When PtFe2Ba3O9 [No. 164] is calculated with r2SCAN+U, the energy of formation is -2.1 eV/atom. We ran r²SCAN on Ca2Ag4F9 [C2/c] and found that its energy of formation is -2.4 eV/atom. When Ag5IF4 [No. 12] is calculated with r²SCAN, the energy of formation is -1.0 eV/atom. When PtRuMoW [No. 47] is calculated with r²SCAN, the energy of formation is -0.2 eV/atom. When Rh3Co7 [No. 12] is calculated with r²SCAN, the energy of formation is 0.0 eV/atom. We ran r²SCAN on Pd6NiV [No. 123] and found that its energy of formation is -0.1 eV/atom. When C16H14O4S2 [No. 2] is calculated with r2SCAN+rVV10, the energy of formation is -0.2 eV/atom. When Th2H2TeS2 [No. 166] is calculated with r2SCAN+rVV10, the energy of formation is -1.5 eV/atom. When PtRb2P2 [No. 63] is calculated with r2SCAN+rVV10, the energy of formation is -0.6 eV/atom. When CsLaSeS [R3m] is calculated with r2SCAN+rVV10, the energy of formation is -2.1 eV/atom. When L12 Pd3Mn is calculated with r²SCAN, the energy of formation is -0.4 eV/atom. When Np2SrCs3O9 [No. 164] is calculated with r²SCAN, the energy of formation is -2.7 eV/atom.